Computed values

Formula  System  Method  Remark  Passivation reaction energy (negative if exothermic) exchanging atoms with α-rhombohedral B and Si (Fermi level at mid-gap of Si) [eV]
Si dangling bond (backed by three Si) with B in place of the Si near the interface of nitrided SiO2 on Si(001)  at a depth of 1.4 Å in the Si from interface 1  r2SCAN meta-GGA  one site in one model; not checked against measurements  0.53